Calculated properties

WS2, two-dimensional (2D) nanosheet, under an in-plane biaxial strain of -2%
functional: DFT (PBE)
calculated E_gap: 1.90 eV